Relaxed structures from a DFT study of ZrCl4 adsorbed on Co(0001), with a full layer of H in fcc hollows

They can include metastable forms and reference structures, such as a clean host or a free molecule. Learned potentials proposed many of the starting structures, and made any amorphous part.

A slab (Cl4Co64H16Zr, net moment 115.7 μB), relaxed in r2SCAN+rVV10 with the first 32 atoms held:
85
Lattice="9.8533 0 0 -4.9267 8.5332 0 0 0 28" pbc="T T F"
Co 0 1.422 5
Co 2.463 1.422 5
Co 4.927 1.422 5
Co 7.39 1.422 5
Co -1.232 3.555 5
Co 1.232 3.555 5
Co 3.695 3.555 5
Co 6.158 3.555 5
Co -2.463 5.689 5
Co 0 5.689 5
Co 2.463 5.689 5
Co 4.927 5.689 5
Co -3.695 7.822 5
Co -1.232 7.822 5
Co 1.232 7.822 5
Co 3.695 7.822 5
Co 1.232 0.711 7.001
Co 3.695 0.711 7.001
Co 6.158 0.711 7.001
Co 8.622 0.711 7.001
Co 0 2.844 7.001
Co 2.463 2.844 7.001
Co 4.927 2.844 7.001
Co 7.39 2.844 7.001
Co -1.232 4.978 7.001
Co 1.232 4.978 7.001
Co 3.695 4.978 7.001
Co 6.158 4.978 7.001
Co -2.463 7.111 7.001
Co 0 7.111 7.001
Co 2.463 7.111 7.001
Co 4.927 7.111 7.001
Co -0.025 1.437 9.053
Co 2.439 1.437 9.054
Co 4.903 1.436 9.054
Co 7.364 1.436 9.054
Co -1.256 3.569 9.053
Co 1.207 3.57 9.055
Co 3.67 3.569 9.054
Co 6.134 3.57 9.052
Co -2.487 5.702 9.053
Co -0.024 5.703 9.053
Co 2.439 5.703 9.054
Co 4.902 5.702 9.054
Co -3.719 7.837 9.053
Co -1.256 7.836 9.052
Co 1.208 7.837 9.054
Co 3.671 7.836 9.052
Co 1.21 0.73 11.029
Co 3.674 0.726 11.033
Co 6.134 0.725 11.041
Co 8.593 0.728 11.033
Co -0.024 2.857 11.042
Co 2.439 2.859 11.04
Co 4.904 2.855 11.033
Co 7.367 2.854 11.033
Co -1.25 4.989 11.028
Co 1.208 4.992 11.042
Co 3.667 4.989 11.03
Co 6.134 5 11.037
Co -2.495 7.122 11.037
Co -0.019 7.126 11.033
Co 2.435 7.127 11.034
Co 4.911 7.12 11.034
H 2.442 0.015 11.947
H 9.832 0.017 11.939
H 4.902 4.277 11.947
H 7.373 4.276 11.942
H -1.25 6.41 11.942
H 3.671 6.41 11.945
H 4.904 0.011 11.964
H 7.372 0.01 11.964
H 1.211 2.144 11.967
H 3.674 2.145 11.962
H 6.137 2.148 11.965
H 8.602 2.146 11.968
H -0.02 4.279 11.967
H 2.443 4.279 11.968
H 1.211 6.411 11.968
H 6.14 6.412 11.991
Cl 6.159 4.241 14.813
Cl -1.737 7.541 14.811
Cl 4.282 7.587 14.809
Zr -3.668 6.457 15.526
Cl -3.667 6.464 17.846

A slab (Cl4Co64H16Zr, net moment 115.7 μB), relaxed in r2SCAN+rVV10 with the first 32 atoms held:
85
Lattice="9.8533 0 0 -4.9267 8.5332 0 0 0 28" pbc="T T F"
Co 0 1.422 5
Co 2.463 1.422 5
Co 4.927 1.422 5
Co 7.39 1.422 5
Co -1.232 3.555 5
Co 1.232 3.555 5
Co 3.695 3.555 5
Co 6.158 3.555 5
Co -2.463 5.689 5
Co 0 5.689 5
Co 2.463 5.689 5
Co 4.927 5.689 5
Co -3.695 7.822 5
Co -1.232 7.822 5
Co 1.232 7.822 5
Co 3.695 7.822 5
Co 1.232 0.711 7.001
Co 3.695 0.711 7.001
Co 6.158 0.711 7.001
Co 8.622 0.711 7.001
Co 0 2.844 7.001
Co 2.463 2.844 7.001
Co 4.927 2.844 7.001
Co 7.39 2.844 7.001
Co -1.232 4.978 7.001
Co 1.232 4.978 7.001
Co 3.695 4.978 7.001
Co 6.158 4.978 7.001
Co -2.463 7.111 7.001
Co 0 7.111 7.001
Co 2.463 7.111 7.001
Co 4.927 7.111 7.001
Co -0.024 1.436 9.054
Co 2.438 1.436 9.054
Co 4.901 1.436 9.053
Co 7.364 1.436 9.052
Co -1.257 3.571 9.054
Co 1.206 3.569 9.053
Co 3.669 3.571 9.054
Co 6.134 3.569 9.052
Co -2.489 5.703 9.054
Co -0.025 5.703 9.054
Co 2.439 5.702 9.054
Co 4.9 5.702 9.054
Co -3.72 7.836 9.054
Co -1.257 7.836 9.055
Co 1.206 7.835 9.053
Co 3.67 7.837 9.052
Co 1.211 0.721 11.03
Co 3.671 0.726 11.042
Co 6.129 0.721 11.027
Co 8.597 0.733 11.037
Co -0.032 2.854 11.035
Co 2.443 2.86 11.035
Co 4.896 2.86 11.031
Co 7.374 2.854 11.035
Co -1.257 4.996 11.031
Co 1.211 4.992 11.034
Co 3.669 4.991 11.041
Co 6.131 4.994 11.034
Co -2.489 7.124 11.041
Co -0.025 7.125 11.041
Co 2.439 7.12 11.031
Co 4.902 7.122 11.034
H 7.364 0.011 11.942
H 9.833 0.011 11.949
H 1.214 2.143 11.944
H 6.134 2.143 11.937
H -0.022 4.284 11.945
H 7.368 4.28 11.949
H 2.442 0.012 11.966
H 4.906 0.013 11.969
H 3.674 2.144 11.968
H 8.597 2.143 11.989
H 2.439 4.277 11.968
H 4.907 4.278 11.962
H -1.253 6.411 11.968
H 1.21 6.412 11.962
H 3.673 6.414 11.963
H 6.137 6.412 11.967
Cl 0.474 3.186 14.816
Cl 6.495 3.153 14.808
Cl 3.512 8.38 14.813
Zr 8.419 2.061 15.53
Cl 8.409 2.061 17.85

A slab (Cl4Co64H16Zr, net moment 115.7 μB), relaxed in r2SCAN+rVV10 with the first 32 atoms held:
85
Lattice="9.8533 0 0 -4.9267 8.5332 0 0 0 28" pbc="T T F"
Co 0 1.422 5
Co 2.463 1.422 5
Co 4.927 1.422 5
Co 7.39 1.422 5
Co -1.232 3.555 5
Co 1.232 3.555 5
Co 3.695 3.555 5
Co 6.158 3.555 5
Co -2.463 5.689 5
Co 0 5.689 5
Co 2.463 5.689 5
Co 4.927 5.689 5
Co -3.695 7.822 5
Co -1.232 7.822 5
Co 1.232 7.822 5
Co 3.695 7.822 5
Co 1.232 0.711 7.001
Co 3.695 0.711 7.001
Co 6.158 0.711 7.001
Co 8.622 0.711 7.001
Co 0 2.844 7.001
Co 2.463 2.844 7.001
Co 4.927 2.844 7.001
Co 7.39 2.844 7.001
Co -1.232 4.978 7.001
Co 1.232 4.978 7.001
Co 3.695 4.978 7.001
Co 6.158 4.978 7.001
Co -2.463 7.111 7.001
Co 0 7.111 7.001
Co 2.463 7.111 7.001
Co 4.927 7.111 7.001
Co -0.025 1.438 9.052
Co 2.438 1.437 9.053
Co 4.901 1.438 9.054
Co 7.365 1.437 9.052
Co -1.257 3.571 9.053
Co 1.207 3.571 9.053
Co 3.671 3.57 9.054
Co 6.132 3.571 9.054
Co -2.489 5.704 9.055
Co -0.025 5.704 9.055
Co 2.438 5.704 9.053
Co 4.902 5.704 9.053
Co -3.719 7.836 9.054
Co -1.257 7.837 9.055
Co 1.206 7.837 9.054
Co 3.669 7.837 9.053
Co 1.2 0.722 11.035
Co 3.673 0.727 11.036
Co 6.132 0.725 11.034
Co 8.603 0.719 11.037
Co -0.024 2.866 11.027
Co 2.443 2.861 11.03
Co 4.901 2.86 11.041
Co 7.362 2.863 11.028
Co -1.256 4.991 11.041
Co 1.206 4.993 11.042
Co 3.672 4.986 11.032
Co 6.133 4.99 11.039
Co -2.485 7.124 11.033
Co -0.024 7.126 11.04
Co 2.432 7.127 11.03
Co 4.905 7.133 11.034
H 8.603 2.147 11.936
H 1.209 2.152 11.939
H 3.667 6.409 11.935
H 2.444 0.012 11.951
H 4.905 0.013 11.966
H 7.37 0.013 11.956
H 9.828 0.019 11.985
H 3.672 2.145 11.965
H 6.137 2.145 11.957
H -0.021 4.278 11.969
H 2.441 4.28 11.963
H 4.906 4.282 11.97
H 7.369 4.28 11.967
H -1.253 6.413 11.965
H 1.211 6.412 11.969
H 6.14 6.41 11.954
Cl 1.772 1.309 14.813
Cl 7.797 1.544 14.811
Cl 4.582 6.646 14.821
Zr 9.643 0.325 15.533
Cl 9.639 0.339 17.853

A slab (Cl4Co64H16Zr, net moment 115.7 μB), relaxed in r2SCAN+rVV10 with the first 32 atoms held:
85
Lattice="9.8533 0 0 -4.9267 8.5332 0 0 0 28" pbc="T T F"
Co 0 1.422 5
Co 2.463 1.422 5
Co 4.927 1.422 5
Co 7.39 1.422 5
Co -1.232 3.555 5
Co 1.232 3.555 5
Co 3.695 3.555 5
Co 6.158 3.555 5
Co -2.463 5.689 5
Co 0 5.689 5
Co 2.463 5.689 5
Co 4.927 5.689 5
Co -3.695 7.822 5
Co -1.232 7.822 5
Co 1.232 7.822 5
Co 3.695 7.822 5
Co 1.232 0.711 7.001
Co 3.695 0.711 7.001
Co 6.158 0.711 7.001
Co 8.622 0.711 7.001
Co 0 2.844 7.001
Co 2.463 2.844 7.001
Co 4.927 2.844 7.001
Co 7.39 2.844 7.001
Co -1.232 4.978 7.001
Co 1.232 4.978 7.001
Co 3.695 4.978 7.001
Co 6.158 4.978 7.001
Co -2.463 7.111 7.001
Co 0 7.111 7.001
Co 2.463 7.111 7.001
Co 4.927 7.111 7.001
Co -0.026 1.436 9.051
Co 2.438 1.436 9.051
Co 4.903 1.437 9.054
Co 7.364 1.436 9.052
Co -1.257 3.57 9.053
Co 1.208 3.57 9.054
Co 3.671 3.569 9.053
Co 6.132 3.57 9.054
Co -2.488 5.701 9.054
Co -0.025 5.703 9.055
Co 2.438 5.703 9.055
Co 4.902 5.702 9.053
Co -3.719 7.836 9.051
Co -1.256 7.835 9.053
Co 1.206 7.836 9.055
Co 3.67 7.835 9.053
Co 1.2 0.728 11.038
Co 3.675 0.725 11.025
Co 6.137 0.724 11.045
Co 8.596 0.716 11.03
Co -0.016 2.859 11.027
Co 2.436 2.858 11.038
Co 4.905 2.859 11.039
Co 7.358 2.863 11.031
Co -1.258 4.993 11.043
Co 1.21 4.991 11.039
Co 3.671 4.985 11.036
Co 6.134 4.987 11.039
Co -2.483 7.118 11.028
Co -0.026 7.123 11.041
Co 2.434 7.128 11.034
Co 4.906 7.13 11.031
H 2.431 0.009 11.932
H 8.592 2.144 11.923
H 3.668 6.408 11.941
H -0.014 0.026 11.971
H 4.909 0.01 11.963
H 7.372 0.012 11.972
H 1.22 2.135 11.969
H 3.672 2.149 11.953
H 6.138 2.143 11.969
H -0.024 4.281 11.959
H 2.442 4.276 11.969
H 4.905 4.282 11.969
H 7.372 4.277 11.971
H -1.252 6.414 11.972
H 1.211 6.411 11.965
H 6.142 6.407 11.951
Cl 2.893 0.656 14.828
Cl -0.587 2.262 14.816
Cl 4.687 6.977 14.803
Zr 0.685 0.45 15.534
Cl 0.667 0.439 17.854

A slab (Cl4Co64H16Zr, net moment 114.8 μB), relaxed in r2SCAN+rVV10 with the first 32 atoms held:
85
Lattice="9.8533 0 0 -4.9267 8.5332 0 0 0 28" pbc="T T F"
Co 0 1.422 5
Co 2.463 1.422 5
Co 4.927 1.422 5
Co 7.39 1.422 5
Co -1.232 3.555 5
Co 1.232 3.555 5
Co 3.695 3.555 5
Co 6.158 3.555 5
Co -2.463 5.689 5
Co 0 5.689 5
Co 2.463 5.689 5
Co 4.927 5.689 5
Co -3.695 7.822 5
Co -1.232 7.822 5
Co 1.232 7.822 5
Co 3.695 7.822 5
Co 1.232 0.711 7.001
Co 3.695 0.711 7.001
Co 6.158 0.711 7.001
Co 8.622 0.711 7.001
Co 0 2.844 7.001
Co 2.463 2.844 7.001
Co 4.927 2.844 7.001
Co 7.39 2.844 7.001
Co -1.232 4.978 7.001
Co 1.232 4.978 7.001
Co 3.695 4.978 7.001
Co 6.158 4.978 7.001
Co -2.463 7.111 7.001
Co 0 7.111 7.001
Co 2.463 7.111 7.001
Co 4.927 7.111 7.001
Co -0.038 1.413 9.035
Co 2.484 1.409 9.047
Co 4.908 1.428 9.039
Co 7.367 1.438 9.037
Co -1.246 3.562 9.034
Co 1.22 3.592 9.035
Co 3.678 3.563 9.032
Co 6.142 3.568 9.045
Co -2.483 5.695 9.045
Co -0.026 5.699 9.037
Co 2.451 5.703 9.037
Co 4.91 5.697 9.044
Co -3.711 7.832 9.032
Co -1.248 7.834 9.039
Co 1.216 7.83 9.043
Co 3.676 7.824 9.036
H 1.234 2.131 10.098
Co 6.153 0.718 11.005
Co 8.56 0.687 10.999
Co 4.923 2.866 10.992
Co 7.363 2.876 11.021
Co -1.274 4.982 11.021
Co 1.22 5.04 10.999
Co 3.685 4.996 11.007
Co 6.143 4.985 11.035
Co -2.486 7.098 10.992
Co -0.01 7.11 11.005
Co 2.437 7.125 11.039
Co 4.904 7.107 11.007
Co 1.194 0.719 11.143
Co 3.714 0.699 11.119
Co -0.028 2.859 11.097
Co 2.437 2.87 11.144
H 8.551 2.122 11.914
H 6.17 2.153 11.925
H -0.027 4.331 11.915
H 2.463 4.344 11.946
H 4.913 4.293 11.937
H -1.246 6.377 11.926
H 3.67 6.413 11.933
H 6.126 6.395 11.937
H 4.858 8.492 11.944
H 4.885 0.025 11.997
H 3.732 2.1 11.988
H 7.363 4.28 11.981
H 1.225 6.429 11.974
H -2.423 8.511 11.981
H 2.431 8.522 11.976
Cl 1.206 2.145 13.206
Zr 3.536 0.763 13.84
Cl 0.536 8.14 14.552
Cl 4.06 2.788 14.902
Cl -2.922 7.853 14.88

A slab (Cl4Co64H16Zr, net moment 114.8 μB), relaxed in r2SCAN+rVV10 with the first 32 atoms held:
85
Lattice="9.8533 0 0 -4.9267 8.5332 0 0 0 28" pbc="T T F"
Co 0 1.422 5
Co 2.463 1.422 5
Co 4.927 1.422 5
Co 7.39 1.422 5
Co -1.232 3.555 5
Co 1.232 3.555 5
Co 3.695 3.555 5
Co 6.158 3.555 5
Co -2.463 5.689 5
Co 0 5.689 5
Co 2.463 5.689 5
Co 4.927 5.689 5
Co -3.695 7.822 5
Co -1.232 7.822 5
Co 1.232 7.822 5
Co 3.695 7.822 5
Co 1.232 0.711 7.001
Co 3.695 0.711 7.001
Co 6.158 0.711 7.001
Co 8.622 0.711 7.001
Co 0 2.844 7.001
Co 2.463 2.844 7.001
Co 4.927 2.844 7.001
Co 7.39 2.844 7.001
Co -1.232 4.978 7.001
Co 1.232 4.978 7.001
Co 3.695 4.978 7.001
Co 6.158 4.978 7.001
Co -2.463 7.111 7.001
Co 0 7.111 7.001
Co 2.463 7.111 7.001
Co 4.927 7.111 7.001
Co -0.043 1.423 9.041
Co 2.468 1.419 9.046
Co 4.918 1.434 9.041
Co 7.363 1.439 9.031
Co -1.254 3.568 9.039
Co 1.209 3.592 9.042
Co 3.675 3.566 9.036
Co 6.145 3.571 9.034
Co -2.484 5.691 9.035
Co -0.029 5.703 9.032
Co 2.449 5.707 9.039
Co 4.905 5.701 9.043
Co -3.714 7.834 9.036
Co -1.246 7.823 9.041
Co 3.672 7.824 9.038
Co 1.213 7.832 9.058
H 1.207 2.147 10.119
Co 3.719 0.696 11.001
Co 8.563 0.687 10.97
Co 4.92 2.85 10.998
Co 7.339 2.846 11.035
Co -1.259 5.019 11.038
Co 1.221 5.039 10.972
Co 3.678 5.006 11.02
Co 6.121 4.998 10.977
Co -2.473 7.111 10.999
Co 2.447 7.119 11.048
Co 4.894 7.109 11.021
Co 6.125 0.716 11.062
Co -0.022 7.136 11.064
Co 1.207 0.712 11.153
Co -0.019 2.855 11.176
Co 2.45 2.863 11.156
H 3.732 2.12 11.931
H 2.473 4.341 11.942
H 4.878 4.271 11.905
H 7.389 4.265 11.94
H 6.129 6.437 11.908
H -2.435 8.506 11.929
H 4.867 8.486 11.941
H 4.918 0.004 12.019
H 8.518 2.144 11.973
H 6.165 2.156 11.992
H -0.064 4.348 11.979
H -1.25 6.383 11.994
H 3.675 6.411 11.97
H 1.223 6.451 11.965
H 2.414 8.513 11.963
Cl 1.203 2.146 13.136
Zr -1.346 3.601 13.728
Cl 6.582 4.709 14.505
Cl 8.145 1.541 14.791
Cl 0.248 4.932 14.819

A slab (Cl4Co64H16Zr, net moment 98.7 μB), relaxed in rev-vdW-DF2 with the first 32 atoms held:
85
Lattice="9.8918 0 0 -4.9459 8.5665 0 0 0 28.1092" pbc="T T F"
Co 0 1.428 5.019
Co 2.473 1.428 5.019
Co 4.946 1.428 5.019
Co 7.419 1.428 5.019
Co -1.237 3.569 5.019
Co 1.237 3.569 5.019
Co 3.709 3.569 5.019
Co 6.182 3.569 5.019
Co -2.473 5.711 5.019
Co 0 5.711 5.019
Co 2.473 5.711 5.019
Co 4.946 5.711 5.019
Co -3.709 7.853 5.019
Co -1.237 7.853 5.019
Co 1.237 7.853 5.019
Co 3.709 7.853 5.019
Co 1.237 0.714 7.028
Co 3.709 0.714 7.028
Co 6.182 0.714 7.028
Co 8.656 0.714 7.028
Co 0 2.855 7.028
Co 2.473 2.855 7.028
Co 4.946 2.855 7.028
Co 7.419 2.855 7.028
Co -1.237 4.997 7.028
Co 1.237 4.997 7.028
Co 3.709 4.997 7.028
Co 6.182 4.997 7.028
Co -2.473 7.139 7.028
Co 0 7.139 7.028
Co 2.473 7.139 7.028
Co 4.946 7.139 7.028
Co -0.002 1.429 9.047
Co 2.472 1.429 9.047
Co 4.945 1.429 9.048
Co 7.417 1.429 9.047
Co -1.238 3.57 9.048
Co 1.235 3.571 9.049
Co 3.708 3.57 9.048
Co 6.181 3.57 9.048
Co -2.474 5.712 9.047
Co -0.001 5.712 9.048
Co 2.471 5.712 9.048
Co 4.944 5.712 9.047
Co -3.711 7.854 9.047
Co -1.237 7.854 9.047
Co 1.235 7.854 9.048
Co 3.708 7.854 9.047
Co 1.235 0.717 11.026
Co 3.708 0.717 11.027
Co 6.18 0.716 11.032
Co 8.652 0.717 11.027
Co -0.002 2.857 11.032
Co 2.471 2.857 11.032
Co 4.944 2.856 11.029
Co 7.417 2.856 11.029
Co -1.238 4.999 11.028
Co 1.234 4.999 11.032
Co 3.707 4.999 11.029
Co 6.18 4.999 11.027
Co -2.476 7.14 11.027
Co -0.001 7.14 11.028
Co 2.47 7.14 11.029
Co 4.945 7.14 11.027
H -0.003 0.007 11.942
H 2.466 0.006 11.943
H -2.474 4.285 11.945
H 4.937 4.285 11.947
H -1.242 6.427 11.948
H 3.704 6.427 11.949
H 4.94 0.003 11.952
H 7.415 0.003 11.953
H 1.231 2.142 11.955
H 3.705 2.144 11.954
H 6.177 2.147 11.954
H 8.649 2.145 11.955
H -0.007 4.287 11.955
H 2.469 4.287 11.955
H -3.713 6.431 11.954
H 1.231 6.429 11.955
Cl 6.26 4.456 14.863
Cl -1.72 7.77 14.861
Cl 4.341 7.765 14.862
Zr -3.634 6.666 15.606
Cl -3.632 6.667 17.932

A slab (Cl4Co64H16Zr, net moment 100.6 μB), relaxed in vdW-DF2 with the first 32 atoms held:
85
Lattice="10.2031 0 0 -5.1016 8.8362 0 0 0 28.994" pbc="T T F"
Co 0 1.472 5.178
Co 2.55 1.472 5.178
Co 5.102 1.472 5.178
Co 7.652 1.472 5.178
Co -1.276 3.681 5.178
Co 1.276 3.681 5.178
Co 3.826 3.681 5.178
Co 6.377 3.681 5.178
Co -2.55 5.891 5.178
Co 0 5.891 5.178
Co 2.55 5.891 5.178
Co 5.102 5.891 5.178
Co -3.826 8.1 5.178
Co -1.276 8.1 5.178
Co 1.276 8.1 5.178
Co 3.826 8.1 5.178
Co 1.276 0.736 7.25
Co 3.826 0.736 7.25
Co 6.377 0.736 7.25
Co 8.928 0.736 7.25
Co 0 2.945 7.25
Co 2.55 2.945 7.25
Co 5.102 2.945 7.25
Co 7.652 2.945 7.25
Co -1.276 5.155 7.25
Co 1.276 5.155 7.25
Co 3.826 5.155 7.25
Co 6.377 5.155 7.25
Co -2.55 7.363 7.25
Co 0 7.363 7.25
Co 2.55 7.363 7.25
Co 5.102 7.363 7.25
Co -0.003 1.475 9.333
Co 2.548 1.475 9.333
Co 5.099 1.474 9.333
Co 7.649 1.473 9.333
Co -1.278 3.683 9.333
Co 1.273 3.683 9.334
Co 3.823 3.683 9.332
Co 6.374 3.683 9.332
Co -2.553 5.892 9.331
Co -0.002 5.892 9.333
Co 2.547 5.892 9.333
Co 5.098 5.892 9.331
Co -3.829 8.102 9.331
Co -1.278 8.101 9.332
Co 1.273 8.102 9.333
Co 3.823 8.101 9.332
Co 1.271 0.74 11.378
Co 3.823 0.74 11.379
Co 6.372 0.738 11.383
Co 8.922 0.74 11.379
Co -0.005 2.948 11.382
Co 2.546 2.948 11.382
Co 5.096 2.946 11.378
Co 7.649 2.946 11.378
Co -1.279 5.156 11.377
Co 1.271 5.157 11.382
Co 3.82 5.156 11.377
Co 6.372 5.158 11.374
Co -2.556 7.365 11.375
Co -0.003 7.366 11.378
Co 2.544 7.366 11.378
Co 5.098 7.365 11.374
H 2.542 0.006 12.264
H 5.092 0.004 12.273
H 7.646 0.004 12.273
H 10.196 0.006 12.264
H 1.267 2.212 12.274
H 3.818 2.213 12.274
H 6.369 2.215 12.272
H 8.919 2.213 12.274
H -0.01 4.423 12.274
H 2.544 4.424 12.274
H 5.091 4.423 12.263
H 7.646 4.423 12.263
H -1.283 6.63 12.262
H 1.267 6.632 12.274
H 3.817 6.63 12.262
H 6.369 6.63 12.273
Cl 6.36 4.317 15.301
Cl -1.908 7.679 15.302
Cl 4.416 7.675 15.301
Zr 6.356 6.557 16.068
Cl 6.356 6.556 18.43
